Calculated properties

HSE run on Cd₃ZnS₃Se (space group Amm2) finished: computed energy band gap = 1.88 eV
DFT-LDA run on KRuO₃ (space group P2₁/m) finished: computed energy band gap = 0.00 eV